{"formula": "indium(II) sulfide", "case": "2D form, in-plane strain: +1%, biaxial", "xc": "DFT (LDA)", "reciprocal of the direction-averaged inverse hole effective mass [m₀]": 0.506, "strain energy E_s [meV atom⁻¹]": 1.157, "avg. in-plane σ_2D (tension > 0) [N/m]": 0.392}
{"formula": "simple cubic elemental silicon", "xc": "PET-OMat-S (machine-learned potential)", "C11 [GPa]": 209.5, "C12 [GPa]": 57.61, "C44 [GPa]": -2.90}